Within DFT (r2SCAN), a substitutional Bi impurity at the Y site (site 2 of 2) in rhombohedral yttrium manganese tin oxide Y2MnSnO6 (space group R3, #146) (1 out of 8) is found to have a M_tot per cell of 20 μB and a maximum spin magnetic moment on a single atom of 4.139 μB.
A (100) slab of monoclinic intermetallic V7Mo2 (space group C2/m, #12) (slab thickness = 9.0 Å) was studied in DFT (r2SCAN), where its mean nearest-neighbour distance equals 2.509 Å, its slab thickness d between the centres of the outermost atoms equals 7.431 Å and its smallest interatomic separation equals 2.452 Å.
A (110) slab of cubic cesium ruthenium chloride Cs2RuCl6 (space group Fm-3m, #225) (slab thickness = 10.7 Å) was studied in AM05, where its WF equals 5.4 eV.
Within r²SCAN+D3(BJ), monoclinic tantalum vanadium cadmium bromide TaVCdBr6 (space group Cm, #8) is found to have a total magnetic moment per atom of 0.1 μ_B/atom.
Within DFT (r2SCAN), a (100) slab of trirutile WV2O6 (slab thickness = 7.0 Å) (remark: doubtful: the run may have ended in a false, metastable or unconverged electronic or spin state) is found to have a WF of 5.5 eV.
The neutral Cl vacancy (next to 6 Cs) in tetragonal cesium manganese chloride Cs3MnCl5 (space group I4/mcm, #140) (36-atom supercell, referenced to the pure elements) was studied in DFT-PBEsol, where its formation enthalpy equals 3.6 eV.
monoclinic K2PbSSe (space group P21/m, #11) was studied in DFT-PBEsol, where its average electron effective mass equals 0.44 mₑ.
A (001) film of RhPt2Bi4 (about 12 Å thick (on the ordered crystal's own axes), with As for the outermost Bi) was studied in MGGAC, where its average DOS within approximately ±0.2 eV of the Fermi level equals 0.490 states/eV per atom.